Within r2SCAN+rVV10, the band of the antisymmetric C-H stretch of CH3 bonded to Si (4 modes per cell) at the reacting site after the step O-H* + SiMe3(NEt2) → O-SiMe2(NEt2)* + CH4 on amorphous SiO2 with 4.1 OH per nm² (1.5 nm² cell) (remark: such values missed their lab check in r2SCAN+rVV10; one small patch, and a learned potential made the glass; the product may have lower forms) is found to have an intensity-weighted centroid of the harmonic frequencies of 3102 cm^-1, an anharmonic wavenumber estimated from a Morse potential of 2975 cm^-1 and a harmonic wavenumber after deuteration (H → D) of 2293 cm^-1.